With r2SCAN meta-GGA, we obtain for an yttrium atom occupying a titanium lattice site in titanium carbide (TiC) in Fm-3m a q_Bader(Y) of 1.70 e, an Y magnetic moment of 0 μB, a relaxation volume of 10.9 Å³ and a minimum Y-C distance of 2.29 Å.
With r2SCAN+rVV10//rev-vdW-DF2, we obtain for the reaction Si3H8* → SiH3SiH2* + SiH3* on Si-terminated IrSi(011) (axes b < a < c) precovered with 4.4 PF3 per nm² (periodic surface cell of 1.57 square nanometres) (remark: not checked against measurements; the surface itself rearranges; a bond is so stretched that an adsorbate may be little more than its pieces; an adsorbed state may be short-lived) a ΔrE for separately adsorbed species of -1.45 eV.
Calculations on zinc blende Al0.75Sc0.25N with C on 4.17% of the anion sites and O on 4.17% of the anion sites (stress-free, one quasi-random Al36Sc12C2N44O2 cell) with DFT-LDA (remark: not checked against measurements) yield an energy relative to the wurtzite phase of 112.8 meV per formula unit.
Calculations on the bimolecular oxidative-addition reaction between RhH(CO)3(g) and CH3OH(g) producing RhH2(CH3O)(CO)3(g) with r2SCAN-D4//ωB97X-D3(BJ) (remark: the same calculation in ωB97M-V missed its lab check on transition metals' reaction enthalpies) yield a molar reaction enthalpy ΔrH at T = 298 K of 54.2 kJ/mol.
Calculations on a Ga atom (bonded to 5 O at 1.92 to 2.04 Å) in amorphous Ga-Zn-O with Ga:Zn = 5:1 (sample 4, generated by quenching, no defect introduced) with LAK on r2SCAN geometries (remark: such values missed their lab check; a learned potential made the glass) yield a quadrupole interaction constant C_Q of the ⁷¹Ga nucleus of 10.4 MHz.
Calculations on polar orthorhombic (Pca21) Hf0.5Zr0.5O2 with Be on 3.12% of the cation sites and compensating vacancies on 1.56% of the O sites (clamped to the polar phase's (111) plane at 0% biaxial strain, in its own lowest orientation, one quasi-random Zr16Hf15BeO63 cell) with r2SCAN+rVV10 yield an average AIM (Bader) charge of Be of 1.76 e, an average AIM (Bader) charge of Hf of 2.73 e, an average AIM (Bader) charge of Zr of 2.69 e and an average AIM (Bader) charge of O of -1.36 e.
Calculations on the reaction W(CH3)Br4* → WBr4* + CH3* on W(110) with optB88-vdW//rev-vdW-DF2 (remark: the same calculation in rev-vdW-DF2 missed its lab check; the saddle has no imaginary mode on a rigid slab; further bonds break past the saddle) yield an ETS − EIS, with the adsorbed reactant as initial state of 0.03 eV.
Calculations on a Ga atom (bonded to 4 O at 1.82 to 1.92 Å) in amorphous oxide with a metal composition of In:Ga:Zn = 1:3:6 (sample 7, generated by quenching, no defect introduced) with r2SCAN with semicore states (remark: such values missed their lab check; a learned potential made the glass) yield a quadrupole interaction constant C_Q of the ⁷¹Ga nucleus of 18.2 MHz.
With HSE06 ΔSCF on r2SCAN+rVV10 geometries, we obtain for a C atom (in a molecule with no bond to the surface; bonded to 2 C and 2 Co) of intact adsorbed dicobalt hexacarbonyl tert-butylacetylene on hydroxylated α-Al2O3(0001), with 15.3 bridging OH per nm² (coverage 0.73 per nm²) (remark: not checked against measurements) a core-level C 1s binding-energy shift (relative to C bonded to 2 C and 2 Co in gaseous CCTBA) of -0.88 eV.
Calculations on the reaction Ir(EtCp)(cod)* + O* → Ir(cyclo[CCH2CH2CHCHCH2CH2CH])(EtCp)* + OH* on Ir(211) precovered with 7.7 O per nm² (1.82 nm² cell, cod: 1,5-cyclooctadiene) with harmonic transition-state theory on r2SCAN+rVV10//rev-vdW-DF2 (remark: the same calculation in rev-vdW-DF2 missed its lab check on clean surfaces' barriers; may be too fast, as any rise to the separated fragments isn't counted) yield a log10 of the forward rate coefficient in s⁻¹ per surface site at 200 °C, for unit coverages of the reactants of -1.1, a log10 of the forward rate coefficient in s⁻¹ per surface site at 300 °C, for unit coverages of the reactants of 1.4 and a log10 of the forward rate coefficient in s⁻¹ per surface site at 400 °C, for unit coverages of the reactants of 3.2.
Calculations on interstitially incorporated C close to where the SiO2 film meets the 4H-SiC(11-20) substrate (interface 2, 2.5 Å inside the a-SiO2, the +2 charge state binding to 2 O and 1 Si, the -2 state to 2 O and 1 Si) with r2SCAN meta-GGA (remark: one site in one model; one charge is only metastable; includes a wider rearrangement of the stack; its rebonding leaves an atom further out short of a bond; the same calculation in HSE06 missed its lab check) yield a thermodynamic transition level ε(-1/-2) relative to the 4H-SiC valence band maximum of 2.75 eV.
Calculations on zinc diffusing by the vacancy mechanism in titanium diboride (TiB2) in P6/mmm (substitutional on the Ti site, paired with V_Ti) with PBEsol on r2SCAN geometries (remark: not checked against measurements; may not be converged with the cell's size) yield a solute–vacancy binding enthalpy at 0 K (positive when the pair is bound) of -0.05 eV.
Calculations on thermal ALD of Al3Ti on Al-terminated Al3Ti(110) from Ti(CH3)2Cp2, then AlH(CH3)2 (doses: 10 Pa for 2 s then 100 Pa for 10 s, with 5 s purges) with a mean-field microkinetic model on r2SCAN+rVV10//rev-vdW-DF2 (worse than guessing on published processes) (remark: this model missed its lab check; the model has no sink for the precursor's carbon, so any that stays limits growth; the cycles deposit an excess of the co-reactant's metal, with solid C favoured; the co-reactant alone keeps depositing its own metal; not yet steady) yield a net growth per cycle (GPC) of Al at 300 °C of 3100 atoms/nm², a net growth per cycle (GPC) of Ti at 300 °C of 0.00 atoms/nm², a net growth per cycle (GPC) of Al at 400 °C of 27000 atoms/nm² and a net growth per cycle (GPC) of Ti at 400 °C of 0.00 atoms/nm².
Calculations on a surface S atom (bonded to Ge, and to W of the adsorbate; 0.1 Å above the adsorbate-free surface's top heavy atom) beside the adsorbed product of the step S-H* + WF6 → S-WF5* + HF on (2×1)-reconstructed Ge(100) surface with one Ge–SH and one Ge–H per dimer, all Ge–SH on the same side of the row (θ = 0.78 nm⁻²) with PBEsol ΔSCF on r2SCAN+rVV10 geometries (remark: its lab check passed, but had no case like this; the product may have lower forms; less sure, as electrons probably drifted into a level that the hole pulls down) yield a S 2p3/2 BE (vs. E_vac of the adsorbate-free surface, one-point calibration to experiment) of 166.90 eV.
Calculations on the wurtzite polymorph of Al0.75Sc0.25N with As substituting for 4.17 of every 100 anions (stress-free, one Al36Sc12N46As2 SQS, homogeneous ferroelectric reversal along the path through the layered-hexagonal nonpolar reference) with r2SCAN+rVV10 (remark: this method missed its lab check; real films switch at far lower fields) yield an intrinsic coercive field from max. dE/dP along the path, forward switching of 23.4 MV/cm and an intrinsic coercive field from the maximum slope of the switching path, backward of 20.7 MV/cm.
Calculations on a Ta atom (in C8H24N4Ta; bonded to 4 N, and to O of the surface) of the adsorbed product of the step O-H* + Ta(NMe2)5 → O-Ta(NMe2)4* + HNMe2 on hydroxylated anatase TiO2(001), with 4.7 terminal OH per nm² (coverage 0.78 per nm²) with HSE06 ΔSCF on r2SCAN+rVV10 geometries (remark: not checked against measurements; the real surface's full reconstruction is left out; the product may have lower forms; less sure for a transition metal in a compound) yield a Ta 4f7/2 XPS shift relative to Ta bonded to 5 N in pentakis(dimethylamido)tantalum vapor of 1.08 eV.
Calculations on the etch step (*Si)(*SiH)2SiCl + HF(g) → (*Si)(*SiH)SiClF + *SiH2 (HF breaking the Si-Si chain bond) on Si(110) surface with each topmost Si atom bonded to one H atom (lateral cell size: 1.25 nm²) with HSE06-D3(BJ)//r2SCAN+rVV10 (remark: its k-points omit Γ, so the gap may be too wide) yield a calculated Eg of the thin slab before reaction, surface states included of 2.51 eV, an E_HOMO (slab, before reaction, vs. vacuum) of -5.71 eV, an E_LUMO − E_vac of the slab before reaction of -3.20 eV, a calculated band gap of the thin slab at the transition state, including surface states of 2.47 eV and a calculated electronic gap of the thin slab model with surface-bound products, counting surface states of 2.47 eV.
Calculations on a monolayer of TiOF2 isostructural with NbOI2 (in a form with the cell's two metals shifted opposite ways, on its own relaxed lattice) with r2SCAN+rVV10 (remark: not checked against measurements; the polar form is unstable) yield an energy relative to the polar phase of -46.69 meV per 8-atom cell.
Calculations on In on Ga's site in luzonite Ga3AlAs4 in P-43m (an ordered alloy) with DD-RSH-CAM yield a sole stable charge state of 0.00 e.
Calculations on COOH adsorbed on Al/Cu-terminated θ-CuAl2(101) with r2SCAN+rVV10//rev-vdW-DF2 (remark: the same calculation in rev-vdW-DF2 missed its lab check) yield an energy of formation from H2O(g), CH4(g) and H2(g) of 1.37 eV.
With r2SCAN+rVV10, we obtain for a vacuum-separated ZrO2 (001) slab containing 6 cation planes and constructed from the non-centrosymmetric orthorhombic structure (space group Pca2_1) (Hf-doped in the outermost cation plane of the positive polar face, 1 Zr replaced per 1×2 cell of 53 Å², 2 OH⁻ per cell added to that face and 2 H⁺ to the negative face, polar axis c) (remark: not checked against measurements) a mean change on doping in the bond vectors of cation layer 1, counted from the polarization's positive face of 0.02 Å, a mean change on doping in the bond vectors of cation layer 2, counted from the polarization's positive face of 0.01 Å, a mean change on doping in the bond vectors of cation layer 3, counted from the polarization's positive face of 0.00 Å, a mean change on doping in the bond vectors of cation layer 4, counted from the polarization's positive face of 0.00 Å, a mean change on doping in the bond vectors of cation layer 5, counted from the polarization's positive face of 0.00 Å and a mean change on doping in the bond vectors of cation layer 6, counted from the polarization's positive face of 0.00 Å.
With transition-state theory on r2SCAN+rVV10, we obtain for the reaction H* + H* → H2(g) (recombinative desorption) at a threefold atom at the trench's edge and the dimer atom that it bears (In-H and As-H) on otherwise clean InAs(001)-β2(2×4) (2.96 nm² cell) (remark: this method missed its lab check on barriers) a log10[k(400 °C)/s⁻¹] of 2.9, a log10[k(550 °C)/s⁻¹] of 4.8 and a log10[k(700 °C)/s⁻¹] of 6.1.
With transition-state theory on HSE06-D3(BJ)//r2SCAN+rVV10, we obtain for the etch step *OH + *OH → *O + H2O(g) (H2O forming from OH and a neighbouring OH; once the site has reacted with 2 HCl) on tetragonal SrTiO3(001) exposing a bare TiO2 surface plane (in-plane supercell area: 1.21 nm2) (remark: not checked against measurements; the initial surface may have a lower form; the products lie above the transition state) a lg(k/s⁻¹) for passage over the barrier at 25 °C of -1.2, a lg(k/s⁻¹) for passage over the barrier at 250 °C of 4.9 and a lg(k/s⁻¹) for passage over the barrier at 600 °C of 8.0.
With a mean-field microkinetic model on rev-vdW-DF2 (worse than guessing on published processes), we obtain for three-step thermal ALD of Cu on the Cu(111) surface with sequential [CuI]3, CH3CH2I and H2 exposures (doses: 10 Pa for 2 s then 100 Pa for 10 s then 100 Pa for 10 s, with 5 s purges) (remark: this model missed its lab check; growth may be false or begin too cold, as the functionals may put it too far downhill; rests on which adsorbates are assumed to crowd each other) a T_min of the ALD window (scan range 50–400 °C) of 275 °C and an upper bound of the ALD temperature window, 50–400 °C scan of 300 °C.